| Compound | System | Method | Remark | E_bind (>0 = bound) relative to free NH2•, charge 0 before and after [eV] | Binding energy (bound if positive) w.r.t. the free NH2 radical, p-type limit with E_F at the VBM of In0.5Ga0.5As [eV] | ΔE_b (positive if bound) vs. free •NH2, E_F = (E_VBM + E_CBM)/2 of In0.5Ga0.5As [eV] | Binding energy of NH2 (positive for bound) referenced to the free NH2 radical, E_F at the conduction-band minimum of In0.5Ga0.5As [eV] |
|---|---|---|---|---|---|---|---|
| a Ga dangling bond (backed by two As and one O) with added NH2 near the interface of Al2O3 on cation-terminated In0.5Ga0.5As(001) | 0.4 Å into the In0.5Ga0.5As from interface 1, the upper cation-terminated (001) face of In0.5Ga0.5As against Al2O3 | HISS | one site in one model; the site was built around H, so may be tight; a lower structure may be missing; not checked against measurements | 3.34 | 2.33 | 2.75 | 3.17 |